Computed values

| compound | space group | case | theory | remark | electronic density of states near the Fermi level (within about 0.2 eV) [states/eV per atom] |
|---|---|---|---|---|---|
| Al₂NP | P4̄m2 | uniaxial [100] strain of -2.4% | DFT (PBEsol) | doubtful: the average over energy may be far from the value at the Fermi level itself, and can even change the other way | 0.129 |